rubidium potassium aluminum fluoride (RbKAl₂F₈) (space group Cmmm), Va_{F}[0] (site 3 of 3), 24-atom cell, from the pure elements; SevenNet-0 (machine-learned potential); formation energy 5.36 eV
W-Al compound WAl₄ (space group P1), W_{Al}[0] (site 6 of 7), 30-atom cell, W-rich; SCAN (remark: doubtful: it includes the strain energy of another functional's geometry); formation energy 0.86 eV
tungsten vanadium selenide (WVSe₄) (space group P6̄m2), Va_{W}[0], 24-atom cell, from the pure elements; SevenNet-l3i5 (machine-learned potential) (remark: doubtful: it includes the strain energy of another functional's geometry); formation energy 2.93 eV
hafnium zirconium titanium nitride (HfZr₂TiN₄) (space group P2/m), Ti_{Hf}[0], 32-atom cell, from the pure elements; r2SCAN (remark: doubtful); formation energy 0.12 eV
TiNb2Al9 (space group C2/m), neutral C interstitial, 36-atom cell, from the pure elements; MACE-MPA-0 (machine-learned potential); formation energy 0.56 eV
Hg2Zn2S3Se (space group P3m1), neutral Zn-on-Hg antisite (next to 1 S and 3 Se), 32-atom cell, from the pure elements; LDA (remark: doubtful: it includes the strain energy of another functional's geometry); formation energy -0.93 eV
Sc2InN3 (space group P-3m1), neutral N vacancy (site 2 of 4), 36-atom cell, from the pure elements; PET-OMat-S (machine-learned potential); formation energy 1.19 eV
Sn2S3Se (space group P3m1), neutral Se vacancy, under +1% of biaxial strain in the (0001) plane, 24-atom cell, from the pure elements; PBE+D3(BJ); formation energy 1.47 eV
zirconium tungsten aluminum carbide (ZrWAlC) (space group P6̄m2), Va_{Zr}[0], 32-atom cell, from the pure elements; PW91 (remark: doubtful: it includes the strain energy of another functional's geometry); formation energy 3.60 eV
Fe-Co-Ni compound FeCo₂Ni (space group I4̄m2), Va_{Co}[0] (site 1 of 2), 32-atom cell, from the pure elements; PBEsol; formation energy 2.06 eV
osmium ruthenium boride (OsRu₃B₈) (space group Amm2), B_{Ru}[0] (site 2 of 2), 36-atom cell, from the pure elements; PET-OMat-S (machine-learned potential); formation energy 3.92 eV
Li-Mg compound Li₁₁Mg (space group P6̄m2), Va_{Mg}[0], 48-atom cell, Li-rich; MACE-MPA-0 (machine-learned potential); formation energy 0.73 eV